Relaxed structures from a DFT study of interstitial Co in Al7BN8 (Cm)

They can include metastable forms and reference structures, such as a clean host or a free molecule. Learned potentials proposed many of the starting structures, and made any amorphous part.

A periodic cell (Al42B6CoN48, atomic moments summing to 1 μB), relaxed in r2SCAN with forces of up to 0.13 eV/Å left:
97
Lattice="9.7657 0 0.0055 4.8829 -9.1373 0.0027 -0.0177 0 -10.5579" pbc="T T T"
Al 9.877 -9.121 -10.538
Al 4.993 -6.105 -10.542
N 8.019 -3.044 -10.532
Al 7.36 -4.647 -9.771
Al 7.359 -1.443 -9.771
Al 2.532 -4.589 -9.686
N 10.45 -4.6 -9.719
Al 2.531 -1.503 -9.686
N 10.45 -1.49 -9.721
Al 7.368 -7.662 -9.644
N 5.482 -7.644 -9.634
N 10.365 -7.582 -9.631
Al 12.251 -7.566 -9.641
N 5.482 -4.548 -9.627
N 5.481 -1.542 -9.628
N 8.109 -4.985 -8.132
N 8.111 -1.104 -8.132
Al 9.922 -4.682 -7.954
Co 8.001 -3.044 -7.955
Al 9.923 -1.408 -7.955
Al 4.937 -7.592 -7.859
Al 9.82 -7.635 -7.855
N 7.915 -7.847 -7.79
N 12.798 -7.383 -7.785
N 3.015 -4.652 -7.813
Al 4.932 -4.582 -7.841
Al 4.932 -1.506 -7.842
N 3.015 -1.441 -7.813
N 10.273 -3.045 -7.057
N 5.734 -9.105 -7.001
B 7.336 -9.133 -7.001
Al 12.258 -9.025 -7.013
Al 7.376 -6.204 -7.017
N 5.535 -6.082 -6.987
N 10.615 -6.12 -6.998
B 12.218 -6.098 -6.997
Al 2.41 -3.047 -7.002
N 5.534 -0.007 -6.986
N 5.577 -3.043 -6.847
B 7.04 -3.044 -6.465
N 12.73 -6.075 -5.396
N 2.964 -0.019 -5.402
Al 4.972 -9.136 -5.275
Al 9.735 -9.131 -5.273
Al 4.853 -6.095 -5.276
N 7.973 -6.086 -5.269
Al 9.854 -6.091 -5.272
N 3.008 -3.045 -5.254
Al 9.68 -3.046 -5.292
N 7.974 -0.005 -5.27
Al 4.85 -3.045 -5.13
N 7.742 -3.046 -5.148
N 5.477 -7.595 -4.374
Al 7.356 -7.603 -4.389
N 10.36 -7.63 -4.372
Al 12.238 -7.627 -4.386
Al 2.431 -4.548 -4.364
N 10.318 -4.54 -4.376
N 10.317 -1.55 -4.377
Al 2.429 -1.544 -4.363
Al 7.306 -4.668 -4.276
N 5.431 -4.607 -4.326
N 5.431 -1.482 -4.326
Al 7.305 -1.423 -4.276
N 12.786 -7.724 -2.56
Al 4.934 -7.621 -2.6
Al 9.819 -7.605 -2.598
N 7.905 -7.508 -2.563
Al 4.921 -4.567 -2.55
Al 9.822 -4.587 -2.583
Al 9.823 -1.502 -2.584
N 7.908 -4.721 -2.494
N 3.011 -4.438 -2.531
N 3.009 -1.655 -2.53
Al 4.92 -1.521 -2.55
N 7.91 -1.373 -2.494
N 10.575 -3.044 -1.761
N 5.535 -9.125 -1.739
Al 7.372 -9.136 -1.717
N 10.57 -9.122 -1.738
B 12.221 -9.098 -1.732
N 5.688 -6.102 -1.742
B 7.339 -6.134 -1.735
N 10.419 -6.101 -1.737
Al 12.255 -6.094 -1.715
B 2.445 -3.047 -1.742
N 5.54 -3.044 -1.719
Al 7.38 -3.047 -1.71
N 12.743 -9.07 -0.219
N 7.86 -6.159 -0.221
N 3.019 -3.046 -0.159
Al 4.883 -9.132 -0.02
N 8.033 -9.132 0
Al 9.765 -6.095 -0.018
N 12.915 -6.096 0.003
Al 4.905 -3.045 0.002
Al 9.932 -3.046 0.006
